Computed values

crystal	case	method	remark	equivalent sphere diameter above which it is more stable than the rutile (P42/mnm) phase (at that phase's density) [nm]
Wulff-shaped particle of brookite (Pbca) TiO2	with water at a chemical potential of -1.0 eV from a free molecule's energy at 0 K, from bulk and surface energies alone	r2SCAN+rVV10	this method missed its lab check; probably wrong, as the bulk phases come out in the wrong order	24